Formula & Space group & Method & Volume [Å³ per atom] \\
\hline
RhNbO₄ & P2/c & GGA-PBEsol & 11 \\
IrNiAg5 & Cm & HISS & 16 \\